Computed values

r2SCAN meta-GGA run on FeMn3Pt6 (#8) finished: density = 15.70 g/cm³, cohesive energy = 5.39 eV/atom, states at Fermi level = 0.53 per eV per atom
HSE06 hybrid DFT run on O11Ti4W (#5), temperature: 300 finished: lattice thermal conductivity along c at 300 K by the Boltzmann equation in HSE06 = 3.22 W/(m K)
r2SCAN+rVV10 run on Cl24Ge4PdRb6 (#8) finished: density = 2.93 g/cm³, energy above competing phases = 26 meV/atom, cohesive energy = 3.15 eV/atom
r2SCAN meta-GGA run on AuO8Ta3 (#2) finished: net magnetic moment = 0.00 μB per atom
r2SCAN meta-GGA run on CdSb2Zn (#29) finished: density = 6.49 g/cm³, energy above competing phases = 18 meV/atom, cohesive energy = 1.98 eV/atom
r2SCAN meta-GGA run on GeO6TeZn (#149) finished: density = 6.30 g/cm³, energy above competing phases = 8 meV/atom, cohesive energy = 4.16 eV/atom
r2SCAN meta-GGA run on Au5Sc6 (#71), (110) face finished: surface energy = 1.25 J/m²
r2SCAN meta-GGA run on Ca9Pd (#148) finished: formation energy = -0.16 eV per atom
HSE06, on the structure from r2SCAN run on gadolinium aluminum garnet (Gd3Al5O12) finished: electronic permittivity = 3.39
r2SCAN+U run on InO9V3 (#15) finished: density = 3.14 g/cm³, energy above competing phases = 3 meV/atom
r2SCAN meta-GGA run on AlC3Ti2V2 MAX phase, (10-12) face finished: work function = 3.77 eV
r2SCAN+rVV10 run on Po3Se4 (#2) finished: plasma frequency along b = 0.42 eV, plasma frequency along c = 0.57 eV, highest plasma frequency of any direction = 0.66 eV
fully quasi-harmonic phonons in HSE06 (with r2SCAN's k-mesh correction) run on CdMg4S5 (#87) finished: mean linear thermal expansion at 300 K in the full quasi-harmonic approximation by HSE06 = 18.1 10⁻⁶/K
r2SCAN meta-GGA run on Os2Ru2Sn2TaY (#115) finished: density = 13.36 g/cm³, energy above competing phases = 119 meV/atom, cohesive energy = 6.22 eV/atom
Boltzmann equation in the hybrid HSE06 run on B2O6ThV (#148), temperature: 300, grain: 50 finished: mean width of the phonons, as a share of their frequency, at 300 K by the Boltzmann equation in HSE06 = 3.12 %, share of the lattice thermal conductivity that is tunnelling between modes at 300 K by the Boltzmann equation in HSE06 = 8.59 %
r2SCAN meta-GGA run on Au3Cu3Nb2Te8 (#160) finished: net magnetic moment = 0.00 μB per atom
RPBE run on C14PSi13 (#146), compare: mixture finished: volume in RPBE = 10.56 Å³ per atom, formation energy in RPBE = -0.106 eV per atom
r2SCAN meta-GGA run on S6Sb3Y (#31) finished: calculated band gap = 1.45 eV
r2SCAN meta-GGA run on AgLaP4S12Sn2 (#1) finished: shear modulus = 14 GPa, Young's modulus = 35 GPa
Boltzmann equation in PET-MAD, on a structure that the potential relaxed and DFT didn't run on Ge2InNaSn3 (#5), temperature: 300 finished: share of the lattice thermal conductivity that is tunnelling between modes at 300 K by the Boltzmann equation in a learned potential = 5.61 %, share of the heat-carrying phonons' scattering that is by four-phonon collisions at 300 K by the Boltzmann equation in a learned potential = 10.8 %, free path beyond which half of the heat is carried at 300 K by the Boltzmann equation in a learned potential = 71.8 nm, lattice thermal conductivity along a at 300 K by the Boltzmann equation in a learned potential = 1.99 W/(m K), lattice thermal conductivity along b at 300 K by the Boltzmann equation in a learned potential = 1.45 W/(m K), lattice thermal conductivity along c at 300 K by the Boltzmann equation in a learned potential = 1.76 W/(m K)
r2SCANh run on Ag7HgO24Ta7Zr (#146) finished: static dielectric constant = 83.8
Boltzmann equation in PET-MAD, on a structure that the potential relaxed and DFT didn't run on Ge5Sn18 (#217), temperature: 300 finished: mean lattice thermal conductivity at 300 K by the Boltzmann equation in a learned potential = 4.79 W/(m K), lattice thermal conductivity in its best direction at 300 K by the Boltzmann equation in a learned potential = 4.79 W/(m K), lattice thermal conductivity in its worst direction at 300 K by the Boltzmann equation in a learned potential = 4.79 W/(m K), ratio of the best direction's lattice thermal conductivity to the worst's at 300 K by the Boltzmann equation in a learned potential = 1.00, mean lattice thermal conductivity with one isotope of each element at 300 K by the Boltzmann equation in a learned potential = 4.85 W/(m K), mean width of the phonons, as a share of their frequency, at 300 K by the Boltzmann equation in a learned potential = 1.11 %
r2SCAN meta-GGA run on MgN5Ti4 (#87) finished: net magnetic moment = 0.00 μB per atom
r2SCAN+rVV10 run on BaBi4CsO12Rb2 (#123) finished: volume = 15.4 Å³ per atom